Simulation summary

Crystal; Symmetry; System; Method; Remark; E_f [eV]
YRhPt2; P4/mmm; neutral Y vacancy, 32-atom cell, from the pure elements; HSE06; doubtful: it includes the strain energy of another functional's geometry; 5.83